BaMg2Au2 [I4/mmm] by r2SCAN meta-GGA => a-axis length 4.468 angstrom, cell length c 12.66 angstrom, crystallographic density Dx 7.619 g/cc, mean nearest-neighbor separation 2.919 angstrom
trigonal As1 Au2 Ca2 P1 [P3m1], under +5.4% shear between [0001] and [11-20] by SG4 => lowest optical phonon frequency at Γ (imaginary shown as negative) 24.29 cm^-1
rhombohedral Al1 Au1 S2 [R-3m] by rev-vdW-DF2 => average volume per atom 19.5 Å³ per atom
AlB2-type YB2 by r2SCAN meta-GGA => ΔEf -0.64 eV/atom
trigonal C4 Sn3 Ti1 [P3m1] by PET-MAD-S 1.6 (machine-learned potential) => average volume per atom 15.3 Å³ per atom
tetragonal Ir [I4/mmm] by DFT-LDA => DOS near EF (about ±0.2 eV) 1.141 states/eV per atom, Fermi-surface average of vF 6.753 10⁵ m/s
SiSSe [Ima2], +2% biaxial strain in the (010) plane by PBEsol+D3 (remark: doubtful: it relaxed to a cell whose proportions differ from the given one's by over 8%) => strain energy 2.844 meV/atom, average in-plane normal stress (+ tensile, − compressive) 1.030 GPa
monoclinic Bi2 O7 Te2 [C2/m], under uniaxial strain of -1% in the [100] direction by DSH => computed lowest direct band-gap energy E_dir 4.964 eV